Q: What does DFT (r2SCAN) give for Sr2Cu2ZrSe5 in C2/m?
A: The E$_{f}$ is -1.48 eV atom⁻¹.